1. YAgAu (space group #63): DFT-r2SCAN elastic stiffness C44 20.8 GPa, elastic stiffness C55 20.2 GPa, elastic stiffness C66 33.0 GPa
2. RbGaMo<sub>2</sub>O<sub>8</sub> (space group #164): DFT-r2SCAN Rb-site V<sub>zz</sub> -4.33 ×10²¹ V/m², electric field gradient asymmetry η at the rubidium nucleus 0.00, magnitude of the Rb quadrupole coupling constant 14.0 MHz, highest pure quadrupole resonance frequency of rubidium 6.99 MHz, Ga-site V<sub>zz</sub> -0.41 ×10²¹ V/m², electric field gradient asymmetry η at the gallium nucleus 0.00
3. Y<sub>4</sub>Au<sub>3</sub>Zn (space group #25): DFT-r2SCAN ħω_p (intraband, unscreened) 2.95 eV, minimum Drude plasma frequency over polarization directions 2.37 eV, lowest-energy plasmon 12.74 eV, Q<sub>LSP</sub> (−ε′/ε″) at 633 nm 0.68, solar absorptance α<sub>s</sub> (opaque) 38 %, daylight transmittance of a 10 nm film 38 %
4. Y<sub>2</sub>Ni<sub>3</sub>PtIn<sub>2</sub> (space group #156): DFT-r2SCAN ε<sub>2</sub>^inter(0.5 eV) 85, ε<sub>2</sub>^inter(0.75 eV) 37, ε<sub>2</sub>^inter(1 eV) 25, ε<sub>2</sub>^inter(1.25 eV) 23, ε<sub>2</sub>^inter(1.5 eV) 20, ε<sub>2</sub>^inter(2 eV) 13
5. EuZn2P2 (space group P-3m1): DFT-r2SCAN ε<sub>2</sub>^inter(0.5 eV) 8.3, ε<sub>2</sub>^inter(0.75 eV) 5.8, ε<sub>2</sub>^inter(1 eV) 5.8, ε<sub>2</sub>^inter(1.25 eV) 3.1, ε<sub>2</sub>^inter(1.5 eV) 2.5, ε<sub>2</sub>^inter(2 eV) 3.4
6. BaNiH<sub>6</sub> (space group #166): DFT-r2SCAN formation energy -0.34 eV per atom
7. Sr<sub>2</sub>MgAu<sub>3</sub>Ga<sub>4</sub> (space group #115): DFT-r2SCAN d<sub>NN</sub>(Au–Ga) 2.59 Å, d<sub>NN</sub>(Mg–Ga) 2.70 Å, d<sub>NN</sub>(Sr–Au) 3.37 Å
8. PdSn(BO3)2 (space group P-1): DFT-r2SCAN 4d-projected electron count per Pd site in the occupied bands 8.6, Pd 4d-band center vs. VBM (occupied states) -1.57 eV, 5s-projected electron count per Sn site in the occupied bands 0.7, Sn 5s-band center vs. VBM (occupied states) -8.81 eV, 5p-projected electron count per Sn site in the occupied bands 0.9, Sn 5p-band center vs. VBM (occupied states) -6.39 eV